DFT results

1. Sr2CrTaO6 (I4/m): r²SCAN+U shifted to the HSE06 gap energy at which direct absorption first reaches 1 per micrometre 4.80 eV, theoretical excess of the optical onset over the energy gap 0.86 eV, energy at which direct absorption first reaches 10 per micrometre 5.01 eV, direct absorption coefficient at 589 nm 0.00 per μm, ideal solar cell efficiency for a 0.5 μm thick absorber with direct absorption only 0.0 %
2. Rb2PtCl2F4 (I4/mmm): r²SCAN shifted to the HSE06 gap energy at which direct absorption first reaches 1 per micrometre 4.49 eV, theoretical excess of the optical onset over the energy gap 1.00 eV, energy at which direct absorption first reaches 10 per micrometre 5.17 eV, direct absorption coefficient at 589 nm 0.00 per μm, ideal solar cell efficiency for a 0.5 μm thick absorber with direct absorption only 0.0 %
3. LiLuCl4 (P2/c): r²SCAN+rVV10 shifted to the HSE06 gap energy at which direct absorption first reaches 1 per micrometre 6.38 eV, theoretical excess of the optical onset over the energy gap 0.23 eV, energy at which direct absorption first reaches 10 per micrometre 6.70 eV, direct absorption coefficient at 589 nm 0.00 per μm, ideal solar cell efficiency for a 0.5 μm thick absorber with direct absorption only 0.0 %
4. Na4Cr2O8·3H2O (Fdd2): r²SCAN shifted to the HSE06 gap energy at which direct absorption first reaches 1 per micrometre 4.50 eV, theoretical excess of the optical onset over the energy gap 0.00 eV, energy at which direct absorption first reaches 10 per micrometre 4.54 eV, direct absorption coefficient at 589 nm 0.00 per μm, ideal solar cell efficiency for a 0.5 μm thick absorber with direct absorption only 0.0 %
5. KLiCN2 (P2/c): r²SCAN shifted to the HSE06 gap energy at which direct absorption first reaches 1 per micrometre 5.73 eV, theoretical excess of the optical onset over the energy gap 0.82 eV, energy at which direct absorption first reaches 10 per micrometre 6.08 eV, direct absorption coefficient at 589 nm 0.00 per μm, ideal solar cell efficiency for a 0.5 μm thick absorber with direct absorption only 0.0 %
6. La(SeO3)F (P-1): r²SCAN shifted to the HSE06 gap energy at which direct absorption first reaches 1 per micrometre 5.88 eV, theoretical excess of the optical onset over the energy gap 0.01 eV, energy at which direct absorption first reaches 10 per micrometre 6.23 eV, direct absorption coefficient at 589 nm 0.00 per μm, ideal solar cell efficiency for a 0.5 μm thick absorber with direct absorption only 0.0 %
7. Sr2(CN2)Br2 (C2/m): r²SCAN shifted to the HSE06 gap energy at which direct absorption first reaches 1 per micrometre 5.84 eV, theoretical excess of the optical onset over the energy gap 0.65 eV, energy at which direct absorption first reaches 10 per micrometre 5.90 eV, direct absorption coefficient at 589 nm 0.00 per μm, ideal solar cell efficiency for a 0.5 μm thick absorber with direct absorption only 0.0 %
8. SrZnOTe (Cmc21): r²SCAN shifted to the HSE06 gap energy at which direct absorption first reaches 1 per micrometre 2.93 eV, theoretical excess of the optical onset over the energy gap 0.10 eV, energy at which direct absorption first reaches 10 per micrometre 3.84 eV, direct absorption coefficient at 589 nm 0.00 per μm, ideal solar cell efficiency for a 0.5 μm thick absorber with direct absorption only 5.2 %
9. K3U4O12 (R-3m): r²SCAN+U shifted to the HSE06 gap energy at which direct absorption first reaches 1 per micrometre 4.49 eV, theoretical excess of the optical onset over the energy gap 1.58 eV, energy at which direct absorption first reaches 10 per micrometre 4.62 eV, direct absorption coefficient at 589 nm 0.00 per μm, ideal solar cell efficiency for a 0.5 μm thick absorber with direct absorption only 0.4 %
10. C14H11GdN2O11 (P-1): r²SCAN+rVV10 shifted to the HSE06 gap energy at which direct absorption first reaches 1 per micrometre 3.80 eV, theoretical excess of the optical onset over the energy gap 0.02 eV, energy at which direct absorption first reaches 10 per micrometre 3.86 eV, direct absorption coefficient at 589 nm 0.00 per μm, ideal solar cell efficiency for a 0.5 μm thick absorber with direct absorption only 0.3 %
11. NaAgBe2F6 (C2/c): r²SCAN shifted to the HSE06 gap energy at which direct absorption first reaches 1 per micrometre 6.79 eV, theoretical excess of the optical onset over the energy gap 1.47 eV, energy at which direct absorption first reaches 10 per micrometre 8.77 eV, direct absorption coefficient at 589 nm 0.00 per μm, ideal solar cell efficiency for a 0.5 μm thick absorber with direct absorption only 0.0 %
12. TmYH2Br4 (P-6m2): r²SCAN+rVV10 shifted to the HSE06 gap (remark: 4f levels left out) energy at which direct absorption first reaches 1 per micrometre 4.67 eV, theoretical excess of the optical onset over the energy gap 0.10 eV, energy at which direct absorption first reaches 10 per micrometre 4.98 eV, direct absorption coefficient at 589 nm 0.00 per μm, ideal solar cell efficiency for a 0.5 μm thick absorber with direct absorption only 0.0 %